{"compound": "CsZnAs (11-20)", "space_group": "P-6m2, #187", "system": "film thickness 4.2 Å", "method": "r2SCAN", "surface energy [J/m²]": 0.30}
{"compound": "BaGaAl (100)", "space_group": "P4/nmm, #129", "system": "film thickness 6.7 Å", "method": "PBEsol", "surface energy [J/m²]": 0.78}
{"compound": "Y2NiIn", "space_group": "P4/mmm, #123", "method": "MGGAC", "average DOS within approximately ±0.2 eV of the Fermi level [states/eV per atom]": 0.533}
{"compound": "ZrNbMoIr", "space_group": "F-43m, #216", "method": "optB88-vdW", "formation energy per atom [eV/atom]": -0.48}
{"compound": "Rb2ZrBr6", "space_group": "Fm-3m, #225", "method": "HSE06", "a-axis length [Å]": 10.91, "crystal density [g cm⁻³]": 3.792, "average nearest-neighbour interatomic distance [Å]": 2.900, "average Br nearest-neighbor distance [Å]": 2.625}
{"compound": "chalcopyrite CuAlS2", "system": "platinum at the aluminum position (Pt(Al)), 1 out of 8", "method": "TM", "remark": "doubtful: the moment doesn't fit the electron count, so bands are partly filled on this k-mesh", "total spin moment per cell [μ_B]": 1.663, "max. atomic spin moment ms [μ_B]": 0.522}
{"compound": "W2Mo3S9Se", "space_group": "Cm", "method": "HISS+SOC", "me* [mₑ]": 0.49}
{"compound": "Zr2AsN", "system": "slab model of the (110) surface, ~8 Å thick ({100} of the parent cubic lattice), outermost As replaced by P", "method": "PBEsol", "average nearest-neighbour interatomic distance [Å]": 2.334, "vertical distance between the top and bottom atoms [Å]": 5.714, "distance from a substituted site to the nearest host atom in the film [Å]": 2.550}
{"compound": "RuPdAs (110)", "space_group": "F-43m, #216", "system": "film thickness 8.1 Å", "method": "r2SCAN", "surface energy [J/m²]": 1.47}
{"compound": "Sc3AgIn2", "space_group": "P4/mmm", "system": "neutral Sc vacancy (12-fold site), 24-atom cell", "method": "HSE06", "average DOS within approximately ±0.4 eV of the Fermi level [states/eV per atom]": 0.582}
{"compound": "Cd7HgS2Se6", "space_group": "P3m1", "method": "M06-HF", "computed widest band gap in the vicinity of the Fermi level [eV]": 6.355, "computed HOMO-LUMO gap [eV]": 6.355}
{"compound": "Pb5CdSe3Te3", "space_group": "Pmm2", "system": "Al substituting for Pb (site 3 of 5), 1 in 10", "method": "PBEsol", "substitution energy E_sub [eV]": 0.23}